First-principles data

compound & symmetry & case & method & lowest q = 0 optical phonon frequency ν$_{opt}$ (minus sign if imaginary) [cm⁻¹] \\
\hline
GaAl2NSb2 & P3m1 & - & PET-MAD-S 1.6 (machine-learned potential) & 32.59 \\
CaGa2 & P63/mmc & +2% biaxial strain in the (0001) plane & PBEsol & 106.3 \\
GeSi$_{5}$ & P3m1 & - & Tersoff (force field) & 116.6 \\
molybdenum(IV) telluride (MoTe$_{2}$) & - & two-dimensional (2D) nanosheet & r2SCAN & 117.3 \\
hafnium titanate (HfTiO$_{4}$) & I$\bar{4}$m2 & (001) plane strained biaxially by -2.4% & PBE & 65.34 \\
FeCoPdIr intermetallic & Pmmm & - & SevenNet-0 (machine-learned potential) & 79.65 \\
Sc3TiN4 & Pm-3m & - & r2SCAN & 225.3 \\
Ca$_{2}$ZrTaO$_{6}$ (calcium zirconium tantalum oxide) & P4/mmm & - & SevenNet-0 (machine-learned potential) & -154.3 \\